Computed values

Task: estimate the r²SCAN+rVV10 result for the (100) surface of Cs2RbAsTe3 [C2/c].
Answer: E$_{surf}$ 0.27 J/m²

Q: What does r²SCANh give for LaHfTaO$_{6}$ (lanthanum hafnium tantalum oxide) [P312, No. 149]?
A: The E$_{f}$ is -3.59 eV/atom.